DFT results

Calculations on w-GaN:Gd with Gd at 8.33% of cation sites ((0001)-oriented film at -1% biaxial strain, single Ga44Gd4N48 special quasirandom structure, lowest unconstrained polarization-switching path found for 48 formula units) with DFT (LDA) (remark: not checked against measurements) yield a transition-state energy for polarization switching, relative to the initial polar state of 103.3 meV per formula unit.
Calculations on a Pca2_1 Hf0.5Zr0.5O2 (010) slab in vacuum (4 cation layers) (both faces modified, each with 2 × (2 F replacing one O) per 27 Å² cell, Hf and Zr occupying alternate planes, polar along c) with r2SCAN+rVV10 (remark: not checked against measurements; it may have no barrier to the lower form; only metastable) yield a cation sublattice layer spacing L1–L2 (L1 at the face with the higher vacuum level E_vac) of 2.326 Å, a cation sublattice layer spacing L2–L3 (L1 at the face with the higher vacuum level E_vac) of 2.666 Å and a cation sublattice layer spacing L3–L4 (L1 at the face with the higher vacuum level E_vac) of 2.548 Å.
With r2SCAN on r2SCAN+rVV10 geometries, we obtain for a surface Si atom (bonded to 3 Co and 2 Si, and to N and Sn of the adsorbate; 0.1 Å above the adsorbate-free surface's top heavy atom) beside intact adsorbed Sn(NMe2)4 on uncovered (111) face of CoSi2 with a terminal silicon–cobalt–silicon trilayer (surface concentration Γ = 0.91 nm⁻²) (remark: partly dissociated, with a bond stretched by over 18%; at best metastable, as a reacted form is lower) a Bader charge on Si in the ground state of 0.99 e and an atoms-in-molecules (AIM) charge on Si with the core vacancy present and its charge counted of 0.12 e.
Calculations on the gas-phase dissociative electron attachment e⁻ + SiCl2(OiPr) → SiCl(OiPr)⁻ + Cl with B2GP-PLYP-D3(BJ)//ωB97X-D3(BJ) (remark: not checked against measurements) yield a thermochemical threshold Eth(0 K) of 2.30 eV.
With ωB97M-V//ωB97X-D3(BJ), we obtain for the gas-phase ion-pair formation e⁻ + ZnCl(OiPr) → ZnCl⁻ + OiPr⁺ (rearranged) + e⁻ (remark: not checked against measurements; unsure, as CCSD(T) disagrees) a thermochemical threshold Eth(0 K) of 6.98 eV.
With harmonic transition-state theory on r2SCAN+rVV10//rev-vdW-DF2, we obtain for the surface step SiCl(ads) → Cl(ads) + Si(ads) on TaSi2(10-12) with Si termination (remark: the same calculation in rev-vdW-DF2 missed its lab check on barriers; DFT didn't follow the whole path) a log10 of the rate constant of the forward reaction in s⁻¹ at 200 °C of 3.5, a log10 of the rate constant of the forward reaction in s⁻¹ at 300 °C of 5.0, a log10 of the rate constant of the forward reaction in s⁻¹ at 400 °C of 6.1 and a 300 °C reverse rate constant per site at unit coverages, log10(k/s⁻¹) of 4.5.
With DFT (r2SCAN), we obtain for wurtzite AlN with In on 33.3% of the cation sites ((0001) film at +2% biaxial strain, one quasi-random Al32In16N48 cell) (remark: the same calculation in r2SCAN+rVV10 missed its lab check) a thickness-extensional coupling factor squared, k_t² of 8.5 %.
Calculations on gaseous TaMe⁺ (cation of: methyltantalum) with ωB97M-V//ωB97X-D3(BJ) yield a spin multiplicity of the ground state of 4.
Calculations on the gas-phase dissociative electron attachment e⁻ + VMe3 → VMe2⁻ + CH3 with r2SCAN-D4//ωB97X-D3(BJ) (remark: not checked against measurements) yield a thermochemical threshold Eth(0 K) of 1.55 eV.
Calculations on one triplet O2 molecule in a-Si:H with 10 at.% H (H12Si108 model) (most stable site in a single supercell, center 2.22 Å from the nearest unperturbed host atom, shortest guest–host distance d(O–H) = 2.35 Å) with rev-vdW-DF2 on r2SCAN+rVV10 geometries (remark: not checked against measurements; a learned potential made the glass; the search can miss sites where the gas takes an electron or reacts; for the intact gas, which may also react with the glass) yield an incorporation energy relative to the isolated gas species (negative if bound) of -0.09 eV.
With binary-encounter-Bethe (BEB) theory on Hartree-Fock orbitals with an ωB97M-V threshold, we obtain for gaseous SiCl2(OMe) (name: dichloro(methoxo)silicon) (remark: not checked against measurements) an electron-impact TICS at 70 eV of 12.7 Å², an electron-impact TICS at 100 eV of 12.4 Å², an electron-impact TICS at 200 eV of 9.82 Å², an electron-impact TICS at 500 eV of 5.74 Å² and an electron-impact TICS at 1000 eV of 3.47 Å².
With DD-r2SCAN, we obtain for a nitrogen–silicon divacancy in beta-Si3N4 (nitrogen site having 3 silicon neighbours, mean distance 1.73 Å, excess of spin-up over spin-down worth 1 μB at charge -2 and 0 μB at charge -3) (remark: one charge is never the lowest (negative U)) a (2-/3-) charge transition level above the VBM of 3.03 eV and a (2-/3-) charge transition level below the CBM of 3.92 eV.